With a mean-field microkinetic model on r2SCAN+rVV10//rev-vdW-DF2 (worse than guessing on published processes), we obtain for Mo thermal ALD on Mo(110) (precursor: Mo(C6H5C2H5)2, reactant: NH3) (doses: 10 Pa for 2 s then 100 Pa for 10 s, with 5 s purges, PhEt: ethylbenzene) (remark: this model missed its lab check; the model has no sink for the precursor's carbon, so any that stays limits growth; no growth of Mo, with solid MoN favoured; that may be false, as this functional puts deposition too far uphill) a net Mo growth per cycle at 100 °C of 0.00 atoms/nm².